Computed values

At the r2SCAN meta-GGA level, high-temperature tetragonal NbO(PO4) (temperature: 600) shows a maximum directional lattice thermal conductivity at 600 K from the Boltzmann transport equation with r2SCAN of 6.45 W/m-K, a κL (avg., isotopically pure, 600 K, r2SCAN-BTE) of 6.01 W/m-K, a four-phonon scattering rate of heat-carrying phonons normalized to their total rate at 600 K (Boltzmann equation, r2SCAN functional) of 22 % and a phonon MFP at 50% of cumulative κL at 600 K from the Boltzmann transport equation with r2SCAN of 7.2 nm.